DFT (PBEsol) predicts that CdCu2GeSSe3 in Cm (remark: doubtful: the gap is so narrow that the bands may be crossed or inverted) has a calculated smallest direct gap of 0.029 eV.

BEEF-vdW gives CdGe2MgP4 in I-4 a hole mass (harmonic mean over directions) of 0.251 m_e.

r2SCAN meta-GGA gives the Y-Co-Al compound YCoAl2 in Cmcm an electron-phonon coupling constant λ of 0.450 and an electrons' mean free path at 300 K of 3.927 nm.

DFT (PBEsol) predicts that BaCaZn in P4/mmm (remark: without LO-TO splitting) has a highest zone-center phonon frequency of 167 cm-1.

PET-MAD-S 1.6 (machine-learned potential) predicts that Ca6ZrSe8 (calcium zirconium selenide) in Fm-3m ((001) plane strained biaxially by -0.75%) has a volume of 27.0 Å³/atom.

BEEF-vdW predicts that Mg2GaGe (magnesium gallium germanide) in C2 has a density of states within about 0.4 eV of the Fermi level of 0.232 states/eV per atom.

SevenNet-l3i5 (machine-learned potential) gives Y2GeO5 in Cmc21 (+1% biaxial strain in the (001) plane) an energy relative to the unstrained cell of 1.815 meV/atom and a mean in-plane stress, positive in tension of 2.039 GPa.

HSE06 hybrid DFT gives Ti8In in I4/mmm a formation energy of -0.05 eV/atom.

GFN1-xTB (tight binding) gives B2PAs in P-4m2 (at 4 GPa) a calculated smallest direct gap of 1.561 eV.

r2SCAN meta-GGA gives B2 AlNi (+6.75% [001]/[110] shear strain) (remark: without LO-TO splitting) a highest zone-center phonon frequency of 358 cm-1.

r2SCAN meta-GGA predicts that the W-Mo-Rh-Pt compound WMoRhPt in Pmmm (remark: without LO-TO splitting) has a highest zone-center phonon frequency of 214 cm-1.

DFT (PBEsol) predicts that AsO4Rb2Tl in Imm2 has a mean electron effective mass of 0.73 m_e.

HSE06 hybrid DFT gives Cd2HgSnS4 in Pmm2 a lowest optical phonon at the zone centre (negative if imaginary) of 18.69 cm⁻¹.

SevenNet-0 (machine-learned potential) gives InAl2GaO6 (indium aluminum gallium oxide) in Cm a formation energy of -2.35 eV/atom.

DFT (PBEsol) predicts that ScAlN2 (scandium aluminum nitride) in P3m1 (at a pressure of 5 GPa) has a lowest optical phonon at the zone centre (negative if imaginary) of 214.8 cm⁻¹, a mean lattice thermal conductivity at 300 K of 72.72 W/(m K), a lattice thermal conductivity across the c axis at 300 K of 77.21 W/(m K), a lattice thermal conductivity along the c axis at 300 K of 63.73 W/(m K) and a mean lattice thermal conductivity at 300 K with a single isotope of each element of 72.75 W/(m K).

HSE06 hybrid DFT gives La3AuS6 (lanthanum gold sulfide) in P-1 ((001) plane strained biaxially by -2.4%) a calculated band gap of 1.46 eV.

HISS predicts that Pb5S2Se2Te in R3m (remark: without LO-TO splitting) has a highest zone-center phonon frequency of 230 cm-1.

PET-OMat-S (machine-learned potential) gives the Nb-Co-Ag compound NbCo4Ag in F-43m a lowest optical phonon at the zone centre (negative if imaginary) of 122.4 cm⁻¹.

HSE06 hybrid DFT gives MgAl2Se4 in I-4 a mean electron effective mass of 0.24 m_e.

rev-vdW-DF2 gives Fe6Ge2Ni3Si in Imm2 a calculated band gap of 0.00 eV.

r2SCAN meta-GGA predicts that Ca2SnTe3 (calcium tin telluride) in Immm has a hole mass (harmonic mean over directions) of 0.305 m_e.

r2SCAN meta-GGA gives Cd2GeSiP4 in I-4 a mean electronic relative permittivity of 10.20 and a long-wavelength refractive index (mean over directions) of 3.194.

SCAN+rVV10 predicts that the Al-Zr compound Al3Zr in P4/mmm (fixed Mg3Zr cell) has a density of states within about 0.2 eV of the Fermi level of 0.741 states/eV per atom and a mean Fermi velocity of 4.440 10⁵ m/s.

r2SCAN meta-GGA gives As3In5OS2 in Pmm2 a hole mass (harmonic mean over directions) of 0.174 m_e and a highest zone-centre vibration of the computed cell of 721.8 cm⁻¹.